First-principles data

We ran revM06 on Mg2Hg3S5 [I-4m2, no. 119] and found that its strong-absorption onset (α = 10 μm⁻¹) is 3.598 eV, its reflectivity at 589 nm is 15.23 %, its real part of the complex refractive index at 589 nm is 2.280, its optical extinction coefficient at a wavelength of 589 nm is 0.000, its real part of the complex refractive index at 193 nm is 2.190 and its optical extinction coefficient at a wavelength of 193 nm is 1.020.